| Crystal | Symmetry | Case | Method | Result |
|---|---|---|---|---|
| ZnPdZrHf | P4mm, #99 | - | r2SCAN | resistivity times mean free path, ρλ (in the basal plane) 12.91 10⁻¹⁶ Ω m²; resistivity times mean free path, ρλ (along c) 11.47 10⁻¹⁶ Ω m² |
| InZnTiHf | P4mm, #99 | +2.4% biaxial strain in the (001) plane | HSE06 | volume 18.6 Å³ per atom |